compound	space group	system	method	remark	result
Bi-doped Σ13 (431)[-111] symmetric tilt grain boundary in bcc Mo	-	substituted for Mo where the boundary is most open, one solute atom per 1.01 nm² of grain boundary	DFT (r2SCAN)	this method missed its lab check	impurity segregation energy with respect to the substitutional position in bulk Mo (negative = attractive) -1.34 eV
gaseous Zn(O2CH)2	-	name: bis(formato)zinc	G0W0@ωB97X-D3(BJ)//ωB97X-D3(BJ)	not checked against measurements	ionisation energy of occupied level 8, counted from the highest, degenerate levels grouped 17.4 eV; ionisation energy of occupied level 9, counted from the highest, degenerate levels grouped 18.0 eV; ionisation energy of occupied level 10, counted from the highest, degenerate levels grouped 18.1 eV; ionisation energy of occupied level 11, counted from the highest, degenerate levels grouped 18.4 eV; ionisation energy of occupied level 12, counted from the highest, degenerate levels grouped 18.5 eV; ionisation energy of occupied level 13, counted from the highest, degenerate levels grouped 20.9 eV
otherwise hydrogen-terminated Ge(001) 2x1 surface	-	reaction Si3H8(g) → SiH(SiH3)2* + H* (dissociative adsorption; SiH(SiH3)2 goes to the Ge atom and H to the Sn atom) at the two atoms of one dimer (bare Ge and bare Sn), slab model with a 2.56 nm² lateral cell	rev-vdW-DF2//r2SCAN+rVV10	r2SCAN+rVV10 missed its lab check on barriers; a lower path may exist	E_a (relative to the adsorbed state) 0.81 eV; TS energy vs. separated reactants 0.25 eV; ΔE‡_rev 1.51 eV; overall kinetic barrier (largest cumulative energy climb between any state and a later one) 0.81 eV
H/Ru(0001) (1 ML, fcc hollow)	-	C atom (bonded to 2 H, O and C; one of 3 alike) of intact adsorbed (3-aminopropyl)triethoxysilane, areal coverage of 0.63 per square nanometer	r2SCAN ΔSCF on r2SCAN+rVV10 geometries	not checked against measurements; at best metastable, as a reacted form is lower	core-level C 1s binding-energy shift (relative to C bonded to 2 H, O and C in gaseous APTES, after adding the adsorbate-free surface's work function) -0.53 eV; initial-state part of the C 1s shift (relative to C bonded to 2 H, O and C in gaseous APTES, after adding the adsorbate-free surface's work function) 0.90 eV; final-state (screening) part of the C 1s shift (relative to C bonded to 2 H, O and C in gaseous APTES, after adding the adsorbate-free surface's work function) -1.43 eV
elementary step SiF(ads) + H(ads) → HF(ads) + Si(ads) on Pt(111)	-	-	rev-vdW-DF2	not checked against measurements	energy change of the surface reaction, each species adsorbed on its own 1.97 eV
vacuum-separated HfO2 (100) slab containing 6 cation planes and constructed from the antipolar orthorhombic structure (space group Pbca)	-	orientation given for a 10.0 × 5.2 × 5.0 Å bulk cell, each surface with 1 NH in place of 1 O per 26 Å²	r2SCAN+rVV10	not checked against measurements; the bare film is only metastable; sensitive to the arrangement of H	ionisation energy change ΔIE from the bare film (bulk band-edge reference, two-face average) -0.86 eV
aqueous cleavage of the Si-O bond of SiH(CH3)2-OSiH3 (a cluster model of a silylated oxide or low-k film) by HF	-	3 extra explicit H2O, [etchant] = 1 M, associative pathway	DLPNO-CCSD(T)/CBS//B3LYP-D4 plus ωB97M-V/SMD solvation	this method missed its lab check; in ωB97M-V/SMD it lies below a neighboring minimum, so is no barrier from that side	free energy of TS1 with respect to the isolated reactants at 25 °C (Si–F formation with 2 H transfers) 94.7 kJ mol⁻¹
Ga_Al near the Al2O3/GaN(0001) interface	-	2.8 Å into the amorphous Al2O3 from interface 1, the Ga face, (0001), of GaN against Al2O3, at a site bonded to 6 O, Fermi level at the VBM of GaN, against α-Ga and fcc Al	hybrid DFT (HSE06)	one site in one model; a hybrid's energy for a metal is a doubtful reference; not checked against measurements	formation energy for a defect charge of 0 3.12 eV
Li interstitial in a-Ni50Zr50	-	inserted into the largest voids, then relaxed, average over sites	PBEsol on r2SCAN geometries	the same calculation in r2SCAN missed its lab check; a learned potential made the glass; some hops end in hardly any well; single hops understate the barrier to diffusion	smallest single-jump activation barrier 0.76 eV
an extra Ga atom in amorphous Ti37Al27C36	-	relaxed from the largest voids, mean over sites	RPBE on r2SCAN geometries	not checked against measurements; a learned potential made the glass; an estimate, as the glass settled further at some sites	solution energy with bulk gallium as the reference state 0.53 eV
amorphous 3:2:1 indium-gallium-zinc oxide	-	Ga atom (bonded to 4 O; 3.15 Å from the defect) at an O vacancy with two H 2.1 and 4.1 Å away (charge +2; as one H on metal and a hydroxyl; the missing O was bonded to 1 In and 2 Ga; the metals nearest to the vacant site are Ga at 2.4 Å, In at 2.5 Å, Ga at 2.6 Å, In at 3.2 Å and In at 3.3 Å)	LAK on r2SCAN geometries	such values missed their lab check; a learned potential made the glass	⁷¹Ga NMR quadrupolar coupling parameter C_Q 26.4 MHz
cubic Y2O3	Ia-3	Al on Y's site next to interstitial O, charge +1, spin 1/2, on the Y site with 6 O at a mean 2.28 Å, about C1 symmetry, nucleus: O with 1 Al at 1.94 Å and 3 Y at 2.33 to 2.51 Å, 3.04 Å from the atom with the most spin	r2SCAN on HSE06 geometries	this charge is never the stable one	¹⁷O NQCC -1.94 MHz; N↑ − N↓ in the atom's Voronoi cell 0.022 electrons